| Compound | Space group | Case | Functional | Density of states within about 0.4 eV of the Fermi level [states/eV per atom] |
|---|---|---|---|---|
| ordered Ta0.4Nb0.6N | No. 187 | point defect v_Nb (q = 0) (site 1 of 2), supercell of 40 atoms | GGA-PBEsol | 0.234 |